Calculated properties

GGA-PBEsol run on ScGa5N6 (Cm) finished: average distance from the Sc site to its 4 nearest neighbors = 2.053 angstrom
SevenNet-l3i5 (machine-learned potential) run on In3PAs2 (P3m1), -1.5% biaxial strain in the (0001) plane finished: strain-induced change in total energy = 4.069 meV per atom, average in-plane normal stress (+ tensile, − compressive) = -1.553 GPa
PBEsol+D3(BJ) run on ZnSiCl6 (P-3) (remark: doubtful: it includes the strain energy of another functional's geometry) finished: energy relative to the R-3 ordering = 2.958 meV per atom
B3LYP run on zinc-blende GaN (F-43m) finished: calculated VBM–CBM gap = 3.02 eV; vs experiment: band gap = 3.3 eV (zincblende, 0 K)